Computed values

Crystal; Symmetry; Case; Theory; Surface energy [J/m²]
CsCeSiS4; Pnma; (010) facet, top layer a half layer of S, then CsCeSiS2; r2SCAN+rVV10; 0.37